Simulation summary

PBE+D3(BJ) predicts that Sb4SeTe5 (P1, triclinic) (biaxially strained by +2% in the (100) plane) (remark: doubtful: it relaxed to a cell whose proportions differ from the given one's by over 8%) has a volume of 31.5 Å³ per atom.

PBEsol predicts that Nb3AlC2N2 (Cm, monoclinic) has an energy of formation of -0.58 eV per atom.